First-principles data

According to PBEsol, a substitutional Mn impurity at the Ag site (site 1 of 2) in Ag2TeS3 (Cc) (substitution level 1/12) (remark: doubtful: it relaxed to a cell whose proportions differ from the given one's by over 8%) has a net μ_spin per cell of 4 μB and a highest spin moment of any atom of 3.771 μB.

At the PBEsol level, a substitutional Ge impurity at the Sb site (site 2 of 2) in Ga6P3AsSb2 (P3m1) (substitution level 1/6) (remark: doubtful) shows a net μ_spin per cell of 0.241 μB and a highest spin moment of any atom of 0.032 μB.